Computed values

Calculations on silicon on the gallium site near the interface of a-Al₂O₃ on a-InGaZnO₄ (site in the amorphous InGaZnO₄ film, 0.3 Å off interface 2, CN = 5 (O)) with HSE06 (remark: one site in one model; a metastable level; involves a charge at which the stack's own anions bond to each other; not converged with the cell's size; an unsure charge correction; this method missed its lab check) yield a (+3/+2) charge transition level above the VBM of amorphous InGaZnO₄ of 1.42 eV, a trap depth below the conduction band of amorphous InGaZnO₄, +3/+2 transition of 1.20 eV, a (+3/+2) charge transition level above the VBM of amorphous Al₂O₃ of 1.29 eV and a trap depth below the conduction band of amorphous Al₂O₃, +3/+2 transition of 4.14 eV.

Calculations on interstitial O near the a-SiO₂/a-InGaZnO₄ interface (depth of 3.7 Å in amorphous InGaZnO₄ from interface 1, 1 O neighbor(s) in charge state +2, 2 Ga and 1 In neighbor(s) in charge state -2) with r2SCAN (remark: one site in one model; a metastable level in HSE06; the glass itself may hold the carrier; includes a wider rearrangement of the stack; not converged with the cell's size; its depth differs with its charge; the same calculation in HSE06 missed its lab check) yield a (-1/-2) charge transition level above the VBM of amorphous InGaZnO₄ of 0.87 eV.

With r2SCAN, we obtain for W substituting for Ga, with H added, near the a-HfO₂/a-InGaZnO₄ interface (d_int = 1.4 Å (in a-InGaZnO₄, from interface #1)) (remark: one site in one model; one charge is only metastable; includes a wider rearrangement of the stack; an unsure charge correction; not checked against measurements) a (+4/+3) charge transition level above the VBM of amorphous InGaZnO₄ of 2.54 eV.